pristine α-Al₂O₃(0001), surface Al atom (bonded to 3 O and H; 0.3 Å above the adsorbate-free surface's top heavy atom) beside intact adsorbed BH3, coverage 0.73 per nm² | r²SCAN ΔSCF on r²SCAN+rVV10 geometries (remark: its lab check passed, but had no case like this) | binding energy offset of the aluminum 2p3/2 photoemission peak from the substrate's own peak 0.27 eV | initial-state component of the Al 2p3/2 binding energy shift with respect to the substrate line -0.08 eV | final-state contribution to the Al 2p3/2 core-level shift relative to the substrate peak 0.35 eV
AlN(0001) with 75% F coverage relative to the top-layer Al sites, surface Al atom (bonded to F and 3 N; 1.7 Å below the adsorbate-free surface's top heavy atom) beside intact adsorbed AlMe2Cl, coverage 1.00 per nm² | HSE06 ΔSCF on r²SCAN+rVV10 geometries (remark: its lab check passed, but had no case like this; the slab has an unscreened polarization field; the slab's own field lowers the top's lines by roughly 0.55 eV against the substrate's; at best metastable, as a reacted form is lower; a bond of the surface opens) | binding energy offset of the aluminum 2p3/2 photoemission peak from the substrate's own peak -0.23 eV